Simulation summary

Calculations on the Sᵢ defect in Ni₂Si [Pnma, orthorhombic] (under 1 bar each of H2S and H2, if no compound forms) with RPBE on rescaled r2SCAN geometries (remark: not checked against measurements; the small cell strains the interstitial, raising its energy) yield a log10 of the equilibrium concentration of dissolved S in atoms per host atom at 100 °C of -62.2, a log10 of the equilibrium concentration of dissolved S in atoms per host atom at 400 °C of -35.8 and a log10 of the equilibrium concentration of dissolved S in atoms per host atom at 800 °C of -23.4.

With RPBE on rescaled r2SCAN geometries, we obtain for interstitial S in Pt [Fm-3m] (under 1 bar of S2, if no compound forms) (remark: not checked against measurements; run without spin, though r2SCAN would give the crystal moments; the small cell strains the interstitial, raising its energy) a log10 of the equilibrium concentration of dissolved S in atoms per host atom at 100 °C of -32.1, a log10 of the equilibrium concentration of dissolved S in atoms per host atom at 400 °C of -20.0 and a log10 of the equilibrium concentration of dissolved S in atoms per host atom at 800 °C of -14.4.

Calculations on interstitial S in TaSi2 [P6222] (S takes a site of Si and pushes that atom out, under 1 bar each of H2S and H2, if no compound forms) with PBEsol on rescaled r2SCAN geometries (remark: not checked against measurements) yield a log10 of the equilibrium concentration of dissolved S in atoms per host atom at 100 °C of -70.7, a log10 of the equilibrium concentration of dissolved S in atoms per host atom at 400 °C of -40.2 and a log10 of the equilibrium concentration of dissolved S in atoms per host atom at 800 °C of -26.0.